Computed values

Within r2SCAN meta-GGA, an O atom (bonded to 3 Ga; 2.88 Å from the defect) at an O vacancy (charge +2; the missing O was bonded to 3 Ga; nearest metals Ga at 1.9 Å, Ga at 1.9 Å, Ga at 2.0 Å, Ga at 3.1 Å and Ga at 3.2 Å) in amorphous Ga<sub>2</sub>O<sub>3</sub> (remark: such values missed their lab check; a learned potential made the glass) is found to have a C_Q(¹⁷O) of 5.63 MHz and an asymmetry parameter η of the electric field gradient tensor of 0.33. Within r2SCAN meta-GGA, an O atom (bonded to 1 In, 1 Ga and 1 Zn at 1.80 to 2.09 Å) in a-In–Ga–Zn–O with cation ratio In:Ga:Zn = 1:4:1 (quenched structure 7, no defects) (remark: such values missed their lab check; a learned potential made the glass) is found to have a C_Q(¹⁷O) of -5.66 MHz and an asymmetry parameter η of the electric field gradient tensor of 0.69. Within r2SCAN meta-GGA, an O atom (bonded to 2 Ga and 1 Zn at 1.81 to 1.90 Å) in amorphous Ga-Zn-O with Ga:Zn = 5:1 (quenched structure 6, no defects) (remark: such values missed their lab check; a learned potential made the glass) is found to have a C_Q(¹⁷O) of 5.99 MHz and an asymmetry parameter η of the electric field gradient tensor of 0.60. Within r2SCAN meta-GGA, an O atom (bonded to 1 In and 2 Ga; 3.69 Å from the defect) at interstitial H (charge -1; as a hydroxyl; nearest metals In at 2.5 Å, In at 2.5 Å, In at 2.5 Å, Ga at 2.9 Å and Ga at 3.1 Å) in amorphous In-Ga-O with In:Ga = 1:2 (remark: such values missed their lab check; a learned potential made the glass; metals trap two of the electrons, and in HSE06 such forms are almost never as stable as charge +1; includes a lasting rearrangement of the glass; the sign means little, as η is near 1) is found to have a C_Q(¹⁷O) of -3.07 MHz and an asymmetry parameter η of the electric field gradient tensor of 0.91. An O atom (bonded to 4 In at 2.21 to 2.38 Å) in amorphous In2O3 (defect-free, quenched sample 6) was studied in HSE06 on r2SCAN geometries (remark: such values missed their lab check; a learned potential made the glass), where its C_Q(¹⁷O) equals 3.10 MHz. Within r2SCAN meta-GGA, an O atom (bonded to 2 In and 2 Ga at 1.90 to 2.27 Å) in amorphous In-Ga-O with In:Ga = 1:5 (quenched structure 6, no defects) (remark: such values missed their lab check; a learned potential made the glass) is found to have a C_Q(¹⁷O) of -3.79 MHz and an asymmetry parameter η of the electric field gradient tensor of 0.75. Within r2SCAN meta-GGA, an O atom (bonded to 5 In; 3.20 Å from the defect) at an O vacancy (charge +2; the missing O was bonded to 3 In and 2 Zn; nearest metals In at 2.3 Å, Zn at 2.5 Å, In at 2.5 Å, Zn at 2.5 Å and In at 2.6 Å) in a-In–Ga–Zn–O with cation ratio In:Ga:Zn = 4:1:1 (remark: such values missed their lab check; a learned potential made the glass; includes a lasting rearrangement of the glass) is found to have a C_Q(¹⁷O) of 2.62 MHz and an asymmetry parameter η of the electric field gradient tensor of 0.32. Within HSE06 on r2SCAN geometries, an O atom (bonded to 2 Ga and 1 Zn; 2.68 Å from the defect) at interstitial H (charge -1; as H on metal; nearest metals Ga at 1.6 Å, Zn at 1.7 Å, Zn at 2.7 Å, Ga at 2.7 Å and Ga at 3.2 Å) in amorphous Ga-Zn-O with Ga:Zn = 1:1 (remark: such values missed their lab check; a learned potential made the glass; usually not the lowest form at this charge; includes a lasting rearrangement of the glass) is found to have a C_Q(¹⁷O) of 5.77 MHz. Within r2SCAN meta-GGA, an O atom (bonded to 3 In and 1 Zn at 2.06 to 2.18 Å) in amorphous In-Zn-O with In:Zn = 2:1 (quenched structure 5, no defects) (remark: such values missed their lab check; a learned potential made the glass) is found to have a C_Q(¹⁷O) of -2.83 MHz and an asymmetry parameter η of the electric field gradient tensor of 0.24. Within LAK on r2SCAN geometries, an O atom (bonded to 1 In and 2 Zn; to 1 In and 3 Zn without the defect; 2.97 Å from the defect) at interstitial H (charge -1; as H on metal; nearest metals Zn at 1.6 Å, Zn at 1.7 Å, Zn at 2.0 Å, Zn at 2.6 Å and Zn at 3.4 Å) in amorphous In-Zn oxide (In:Zn = 1:3) (remark: such values missed their lab check; a learned potential made the glass; usually not the lowest form at this charge; the sign means little, as η is near 1) is found to have a C_Q(¹⁷O) of -2.31 MHz. Within HSE06 on r2SCAN geometries, an O atom (bonded to 1 Ga and 3 Zn; 3.00 Å from the defect) at an O vacancy holding one H (charge -1; as H on metal; the missing O was bonded to 2 Ga and 1 Zn; nearest metals Ga at 1.4 Å, Ga at 1.6 Å, Zn at 1.7 Å, Zn at 3.2 Å and Zn at 3.3 Å) in amorphous Ga-Zn-O with Ga:Zn = 1:5 (remark: such values missed their lab check; a learned potential made the glass; it may ionize in a larger cell; metals trap two of the electrons, and in HSE06 such forms are almost never as stable as charge +1) is found to have a C_Q(¹⁷O) of -2.01 MHz. An O atom (bonded to 1 In and 3 Zn at 1.91 to 2.38 Å) in amorphous In-Zn-O with In:Zn = 1:2 (quenched structure 4, no defects) was studied in r2SCAN meta-GGA (remark: such values missed their lab check; a learned potential made the glass; the sign means little, as η is near 1), where its C_Q(¹⁷O) equals 2.51 MHz and its asymmetry parameter η of the electric field gradient tensor equals 0.92. Within HSE06 on r2SCAN geometries, an O atom (bonded to 3 In and 1 Ga at 1.94 to 2.25 Å) in amorphous In-Ga-O with In:Ga = 1:1 (quenched structure 8, no defects) (remark: such values missed their lab check; a learned potential made the glass; the sign means little, as η is near 1) is found to have a C_Q(¹⁷O) of -2.24 MHz. Within HSE06 on r2SCAN geometries, an O atom (bonded to 1 Ga and 3 Zn at 1.90 to 2.10 Å) in a-In–Ga–Zn–O with cation ratio In:Ga:Zn = 1:1:4 (quenched structure 6, no defects) (remark: such values missed their lab check; a learned potential made the glass) is found to have a C_Q(¹⁷O) of -2.11 MHz. An O atom (bonded to 2 In and 1 Ga; 2.39 Å from the defect) at interstitial H (charge -1; as a hydroxyl; nearest metals Ga at 2.4 Å, In at 2.6 Å, Ga at 2.8 Å, In at 3.0 Å and In at 3.1 Å) in amorphous In-Ga-O with In:Ga = 2:1 was studied in LAK on r2SCAN geometries (remark: such values missed their lab check; a learned potential made the glass; metals trap two of the electrons, and in HSE06 such forms are almost never as stable as charge +1), where its C_Q(¹⁷O) equals 4.89 MHz. An O atom (bonded to 4 In; 3.39 Å from the defect) at interstitial H (charge +1; as a hydroxyl; nearest metals In at 2.5 Å, In at 2.6 Å, In at 2.6 Å, In at 2.7 Å and In at 3.2 Å) in a-In–Ga–Zn–O with cation ratio In:Ga:Zn = 10:1:1 was studied in HSE06 on r2SCAN geometries (remark: such values missed their lab check; a learned potential made the glass), where its C_Q(¹⁷O) equals -2.52 MHz. Within LAK on r2SCAN geometries, an O atom (bonded to 2 Ga and 2 Zn; 3.51 Å from the defect) at interstitial H (charge -1; as a hydroxyl; nearest metals Ga at 2.4 Å, Zn at 2.5 Å, In at 2.6 Å, Zn at 2.8 Å and Zn at 2.8 Å) in a-In–Ga–Zn–O with cation ratio In:Ga:Zn = 1:3:2 (remark: such values missed their lab check; a learned potential made the glass; metals trap two of the electrons, and in HSE06 such forms are almost never as stable as charge +1) is found to have a C_Q(¹⁷O) of 1.89 MHz. Within HSE06 on r2SCAN geometries, an O atom (bonded to 2 In and 2 Zn; 3.18 Å from the defect) at an O vacancy (charge +2; the missing O was bonded to 1 In and 3 Zn; nearest metals Zn at 2.4 Å, Zn at 2.5 Å, Zn at 2.7 Å, Zn at 3.1 Å and In at 3.1 Å) in amorphous In-Zn-O with In:Zn = 1:5 (remark: such values missed their lab check; a learned potential made the glass; includes a lasting rearrangement of the glass) is found to have a C_Q(¹⁷O) of 2.27 MHz. Within r2SCAN meta-GGA, an O atom (bonded to 2 Ga and 1 Zn; 3.74 Å from the defect) at an O vacancy with one H 3.7 Å away (charge +1; as H on metal; the missing O was bonded to 3 In and 2 Zn; the metals nearest to the vacant site are Zn at 2.2 Å, In at 2.2 Å, In at 2.3 Å, In at 2.5 Å and Zn at 2.5 Å) in a-In–Ga–Zn–O with cation ratio In:Ga:Zn = 2:1:3 (remark: such values missed their lab check; a learned potential made the glass) is found to have a C_Q(¹⁷O) of 5.32 MHz and an asymmetry parameter η of the electric field gradient tensor of 0.21. An O atom (bonded to 2 Ga and 1 Zn; 3.24 Å from the defect) at an O vacancy (charge 0; the missing O was bonded to 2 Ga and 1 Zn; nearest metals Ga at 1.5 Å, Ga at 1.7 Å, Zn at 2.0 Å, Zn at 3.5 Å and Ga at 3.6 Å) in a-In–Ga–Zn–O with cation ratio In:Ga:Zn = 1:1:2 was studied in r2SCAN meta-GGA (remark: such values missed their lab check; a learned potential made the glass), where its C_Q(¹⁷O) equals 4.82 MHz and its asymmetry parameter η of the electric field gradient tensor equals 0.64. An O atom (bonded to 3 In; 2.86 Å from the defect) at an O vacancy holding one H (charge +1; as H on metal; the missing O was bonded to 2 In, 1 Ga and 1 Zn; nearest metals Ga at 2.1 Å, In at 2.2 Å, Zn at 2.3 Å, In at 2.9 Å and Ga at 3.5 Å) in amorphous In-Ga-Zn oxide (In:Ga:Zn = 2:3:1) was studied in r2SCAN meta-GGA (remark: such values missed their lab check; a learned potential made the glass), where its C_Q(¹⁷O) equals 4.94 MHz and its asymmetry parameter η of the electric field gradient tensor equals 0.49. An O atom (bonded to 1 In and 3 Zn; 2.77 Å from the defect) at interstitial H (charge -1; as H on metal; nearest metals In at 1.8 Å, In at 1.9 Å, Zn at 2.9 Å, Zn at 3.0 Å and Zn at 3.2 Å) in amorphous In-Zn-O with In:Zn = 1:1 was studied in LAK on r2SCAN geometries (remark: such values missed their lab check; a learned potential made the glass; usually not the lowest form at this charge), where its C_Q(¹⁷O) equals 2.21 MHz. An O atom (bonded to 3 In and 1 Ga; 3.77 Å from the defect) at interstitial H (charge -1; as a hydroxyl; nearest metals Ga at 2.3 Å, Ga at 2.5 Å, Ga at 2.6 Å, Zn at 2.6 Å and In at 2.6 Å) in a-In–Ga–Zn–O with cation ratio In:Ga:Zn = 2:1:2 was studied in LAK on r2SCAN geometries (remark: such values missed their lab check; a learned potential made the glass; metals trap two of the electrons, and in HSE06 such forms are almost never as stable as charge +1; includes a lasting rearrangement of the glass), where its C_Q(¹⁷O) equals 2.53 MHz. An O atom (bonded to 2 Ga and 1 Zn; 3.84 Å from the defect) at interstitial H (charge +1; as a hydroxyl; nearest metals Zn at 2.3 Å, Zn at 2.4 Å, Ga at 2.5 Å, Zn at 2.8 Å and Zn at 3.0 Å) in amorphous Ga-Zn oxide (Ga:Zn = 1:2) was studied in LAK on r2SCAN geometries (remark: such values missed their lab check; a learned potential made the glass), where its C_Q(¹⁷O) equals 4.82 MHz. Within r2SCAN meta-GGA, an O atom (bonded to 2 Ga and 1 Zn; to 2 Ga and 2 Zn without the defect; 3.16 Å from the defect) at an O vacancy with one H 2.5 Å away (charge -1; as H on metal; the missing O was bonded to 1 Ga and 2 Zn; the metals nearest to the vacant site are Zn at 1.3 Å, Ga at 1.7 Å, Ga at 2.8 Å, Zn at 2.9 Å and Zn at 3.4 Å) in a-In–Ga–Zn–O with cation ratio In:Ga:Zn = 1:3:6 (remark: such values missed their lab check; a learned potential made the glass; metals trap two of the electrons, and in HSE06 such forms are almost never as stable as charge +1) is found to have a C_Q(¹⁷O) of 3.46 MHz and an asymmetry parameter η of the electric field gradient tensor of 0.63. Within LAK on r2SCAN geometries, an O atom (bonded to 2 In, 1 Ga and 1 Zn; 2.55 Å from the defect) at an O vacancy with one H 2.9 Å away (charge -1; as H on metal; the missing O was bonded to 2 In, 1 Ga and 1 Zn; the metals nearest to the vacant site are Ga at 1.4 Å, In at 2.0 Å, In at 2.2 Å, Zn at 2.4 Å and Ga at 3.2 Å) in a-In–Ga–Zn–O with cation ratio In:Ga:Zn = 3:1:1 (remark: such values missed their lab check; a learned potential made the glass; the structure isn't a minimum in HSE06; it may ionize in a larger cell; metals trap two of the electrons, and in HSE06 such forms are almost never as stable as charge +1) is found to have a C_Q(¹⁷O) of 2.28 MHz. An O atom (bonded to 1 In and 3 Zn; 3.27 Å from the defect) at an O vacancy holding two H (charge +2; as one H on metal and a hydroxyl; the missing O was bonded to 2 In, 1 Ga and 1 Zn; nearest metals Zn at 2.0 Å, In at 2.2 Å, In at 2.3 Å, Ga at 2.5 Å and In at 3.4 Å) in amorphous In-Ga-Zn oxide (In:Ga:Zn = 1:2:1) was studied in HSE06 on r2SCAN geometries (remark: such values missed their lab check; a learned potential made the glass), where its C_Q(¹⁷O) equals -2.53 MHz. An O atom (bonded to 4 In; 2.87 Å from the defect) at an O vacancy holding one H (charge -1; as H on metal; the missing O was bonded to 1 In, 1 Ga and 2 Zn; nearest metals Ga at 1.7 Å, Zn at 1.9 Å, Zn at 1.9 Å, In at 2.6 Å and Ga at 3.2 Å) in a-In–Ga–Zn–O with cation ratio In:Ga:Zn = 4:2:3 was studied in HSE06 on r2SCAN geometries (remark: such values missed their lab check; a learned potential made the glass; metals trap two of the electrons, and in HSE06 such forms are almost never as stable as charge +1), where its C_Q(¹⁷O) equals -2.04 MHz. Within LAK on r2SCAN geometries, an O atom (bonded to 3 In; 3.28 Å from the defect) at an O vacancy holding one H (charge +1; as H on metal; the missing O was bonded to 4 In; nearest metals In at 2.0 Å, In at 2.4 Å, In at 2.5 Å, In at 2.7 Å and Zn at 3.1 Å) in amorphous In-Zn oxide (In:Zn = 5:1) (remark: such values missed their lab check; a learned potential made the glass) is found to have a C_Q(¹⁷O) of 4.68 MHz. Within r2SCAN meta-GGA, an O atom (bonded to 2 Ga and 1 Zn at 1.81 to 1.95 Å) in amorphous Ga-Zn-O with Ga:Zn = 2:1 (quenched structure 6, no defects) (remark: such values missed their lab check; a learned potential made the glass) is found to have a C_Q(¹⁷O) of 5.46 MHz and an asymmetry parameter η of the electric field gradient tensor of 0.26. An O atom (bonded to 2 In and 2 Zn at 1.96 to 2.19 Å) in amorphous In-Ga-Zn oxide (In:Ga:Zn = 5:1:6) (defect-free, quenched sample 5) was studied in HSE06 on r2SCAN geometries (remark: such values missed their lab check; a learned potential made the glass), where its C_Q(¹⁷O) equals -1.50 MHz.